Q: What does DFT-PBEsol give for the band of the Si-O stretch of O bonded to Hf and Si (mixed with the Hf-O stretch of O bonded to Hf and Si; one mode per cell) at the reacting site before the step Hf-O-H* + ZrCl4 → Hf-O-ZrCl3* + HCl (earlier: HfCl4 binds at O-H and loses Cl as HCl, then H2O replaces the grafted group's Cl with OH, releasing HCl (three times)) on α-cristobalite SiO2(101) with a single-silanol density of 4.9 nm⁻² (1.6 nm² per periodic cell) (remark: such values missed their lab check in r2SCAN+rVV10)?
A: The harmonic frequency ω is 1037 cm^-1.

Task: estimate the DFT (r2SCAN) result for a substitutional nitrogen impurity (N_O) in amorphous InGaZnO4 (threefold O site in the pristine host, with Ga at 1.82 Å, Zn at 2.01 Å and In at 2.11 Å) (remark: a learned potential made the glass; not checked against measurements, and a related check on crystals missed; one site in one model).
Answer: reaction energy for filling the oxygen vacancy with ½N2 (charge state 0 → -1, Fermi level at the CBM, negative if favorable) -0.06 eV and reaction energy for filling the oxygen vacancy with ½N2 (charge state +2 → -1, Fermi level at the CBM, negative if favorable) -0.25 eV

Task: estimate the r2SCAN+rVV10//rev-vdW-DF2 result for the reaction Ta(N(CH3)2)3N* + H* → Ta(N(CH3)2)2N* + HN(CH3)2* on N-terminated ε-TaN(10-11) (remark: the same calculation in rev-vdW-DF2 missed its lab check; a lower path, on which other bonds change too, may exist).
Answer: activation barrier with respect to the separately adsorbed reactants 2.34 eV

Q: What does r2SCAN with HSE06 band edges give for Pd on Hf's site in monoclinic HfO2 (space group P21/c) (with the pure elements as reservoirs) (remark: not checked against measurements)?
A: The midgap formation energy is 10.51 eV and the stable charge state q at midgap E_F is -2 e.

Task: estimate the optB88-vdW//rev-vdW-DF2 result for the surface reaction CH2CH2I_ads → C2H4_ads + I_ads on single-crystal Ni(111) (remark: not checked against measurements).
Answer: reaction energy E_rxn, non-interacting separate adsorbates -2.16 eV

Task: estimate the optB88-vdW//rev-vdW-DF2 result for the reaction Ru(Me-amd)(CO)2* → Ru(Me-amd)(CO)* + CO* on Ru(10-15) (Me-amd: N,N'-dimethylacetamidinate) (remark: the same calculation in rev-vdW-DF2 missed its lab check).
Answer: barrier height from the adsorbed reactant to the transition state 0.04 eV

Task: estimate the r2SCAN molecular dynamics result for one impact of a neutral 75 eV Ar atom on bare Si(100), with buckled dimers (p(2×2)) (incident along the normal, aimed at a point 0.1 Å from the highest Si atom, on a line that passes 0.10 Å from Si at the top and 1.82 Å from Si 1.4 Å below the top, slab at 0 K, depths below the host's highest atom, negative above it) (remark: one trajectory, not a mean).
Answer: potential energy change at 25.6 fs 5.09 eV, potential energy change at 48.5 fs 15.44 eV, potential energy change at 123 fs 35.26 eV, potential energy change at 207 fs 24.39 eV, potential energy change at 276 fs 19.77 eV and potential energy change at 333 fs 19.69 eV

Task: estimate the ωB97M-V//ωB97X-D3(BJ) result for the gas-phase dissociation TaCl4(NHtBu)⁺ → TaCl3(NHtBu) + Cl⁺ (remark: not checked against measurements; the ion is at best metastable).
Answer: E_diss at 0 K 7.95 eV

Task: estimate the scalar-relativistic MP2 result for an isolated system of one neutral chromium atom and one neutral molybdenum atom (lowest-lying state found, unrestricted orbitals) (remark: less sure, as one determinant describes the pair poorly; unlike r2SCAN's).
Answer: difference between the numbers of majority- and minority-spin electrons at 0.5 Å 2 and difference between the numbers of majority- and minority-spin electrons at 1.6 Å 2

Task: estimate the r2SCAN+rVV10//rev-vdW-DF2 result for the elementary step SiH4* → SiH3* + H* on O-covered Mo(110) with 10.7 preadsorbed O atoms per nm² (slab cell with a surface area of 1.12 nm²) (remark: not checked against measurements; an adsorbed state may be short-lived; it may split as it lands; the layer rearranges into a lower form than its reference; the layer rearranges into a higher form than its reference, and a lower one may exist; the layer has a lower arrangement that the search missed).
Answer: reaction energy E_rxn, non-interacting separate adsorbates -1.21 eV

Q: What does ωB97M-V//ωB97X-D3(BJ) give for the capture of a free electron by vapor-phase YH2(OH) with dissociation to YH2⁻ + OH (remark: not checked against measurements)?
A: The 0 K thermochemical limit for the reaction is 4.85 eV.

Q: What does r2SCAN+rVV10 give for the etch step (*N)2(*NH)Zr(NH2) + HCl(g) → (*N)2(*NH)ZrCl + NH3(g) (HCl replacing NH2; Zr in place of the reacting Si atom; the site also has a dative bond to *NH) on (0001) face of beta-Si3N4 carrying 6.0 NH2 and 6.0 NH groups per square nanometer (A_cell = 1.50 nm²) (remark: the saddle covers only a later part of the step; the saddle may be that of another motion; charges from the smooth valence density)?
A: The Bader charge on the reacting Zr in the TS is 2.40 e, the Bader charge on the reacting N in the TS is -1.33 e, the Bader charge on the reacting Cl in the TS is -0.76 e and the Bader charge on the reacting H in the TS is 0.41 e.

Q: What does ωB97M-V with measured sublimation enthalpies give for the reaction WBr5(g) → W(s) + 5/2 Br2(g) (remark: this method missed its lab check)?
A: The ΔH_r at 298 K is 2.52 eV.

Q: What does transition-state theory on rev-vdW-DF2//r2SCAN+rVV10 give for the reaction [C2H5O]* + MoO2Cl2 → Cl* + [C2H5O]MoO2Cl at a full inhibitor layer of ethanol (bound by EtOH → C2H5O* + ½ H2; 6.7 per nm²) on pristine TiN(100) (1.78 nm² supercell, gas pressure 10 Pa) (remark: not checked against measurements; its electronic state is in doubt; the adsorbed precursor is ionized, so this holds only at about one per cell; with estimated vibrations)?
A: The lg(r_net / s⁻¹) per site, competing pathways excluded, T = 250 °C is -14.5, the lg(r_net / s⁻¹) per site, competing pathways excluded, T = 400 °C is -11.7 and the lg(r_net / s⁻¹) per site, competing pathways excluded, T = 550 °C is -9.9.

Q: What does B3LYP-D4/C-PCM give for the fourth transition state in the aqueous cleavage of the Si-N bond of Si(OSiH3)3-NHSiH3 (a cluster model of silicon oxynitride) by F⁻ (3 further explicit waters, etchant at 1 mol/L, associative path; at this point: Si-N breaks)?
A: The Si–N_LG distance (LG: leaving group) is 2.740 angstrom and the imag. freq. (abs. value) is 62 cm^-1.

Q: What does RPBE give for B at the coincidence interface of Ru(0001) with O-terminated α-quartz SiO2(0001) (one solute atom per 0.82 nm², matched at 13:4 surface cells, rotated by 13.9°, SiO2 strained by -0.9% and -0.9%) (remark: not checked against measurements; an idealized interface, with no sites tried inside the SiO2)?
A: The solute trapping energy at the most stable trap site relative to an interstitial site in bulk Ru, negative if trapped is -2.57 eV.

Task: estimate the HSE06 on r2SCAN geometries result for a Ga atom (neighbours O at 1.83, 1.84, 1.86 and 1.87 Å; H at 2.14 Å; nearest metal Ga at 3.20 Å; 2.14 Å from the defect) at interstitial H (charge 0; as H on metal; nearest metals Ga at 2.0 Å, Ga at 2.1 Å, Ga at 2.3 Å, Ga at 2.5 Å and Ga at 3.0 Å) in amorphous Ga-Zn oxide (Ga:Zn = 5:1) (remark: a learned potential made the glass; this method's Ga and In couplings were 30 to 70% too small in two measured radicals; the isotropic part lacks core polarization; this form is never the stable one in HSE06).
Answer: Ga-69 isotropic HFCC -88.9 MHz, ⁶⁹Ga hyperfine tensor eigenvalue closest to zero -85.3 MHz, ⁶⁹Ga hyperfine tensor eigenvalue of second-largest magnitude -89.6 MHz and gallium-69 principal hyperfine parameter A of largest magnitude -91.7 MHz

Q: What does r2SCAN ΔSCF give for an In atom (neighbours O at 2.05, 2.10 and 2.20 Å; H at 1.79 and 1.99 Å; nearest metal Zn at 3.08 Å; 1.58 Å from the defect) at an O vacancy holding two H (charge 0; as two H on metals; the missing O was bonded to 2 In, 1 Ga and 1 Zn; nearest metals In at 1.6 Å, Ga at 1.8 Å, Zn at 2.7 Å, In at 3.3 Å and Ga at 3.8 Å) in amorphous mixed oxide of indium, gallium and zinc in the atomic proportions 1:3:2 (remark: not checked against measurements; a learned potential made the glass; the structure isn't a minimum in HSE06; includes a lasting rearrangement of the glass)?
A: The In 3d chemical shift in binding energy, referenced to the average of all In sites in the defect-free film is 0.24 eV.

Task: estimate the r2SCAN+rVV10 result for Ce-doped antipolar orthorhombic Pbca HfO2 with 6.25% of the cation sites occupied by Ce (on a (001) polar-phase template at -1% epitaxial strain, in its own energetically favored orientation, one Hf30Ce2O64 quasirandom configuration).
Answer: effective coordination of Ce atoms 6.8, average bond distance of Ce to its bonded neighbors 2.254 angstrom, effective coordination of Hf atoms 6.8, average bond distance of Hf to its bonded neighbors 2.131 angstrom, effective coordination of O atoms 3.4 and average bond distance of O to its bonded neighbors 2.134 angstrom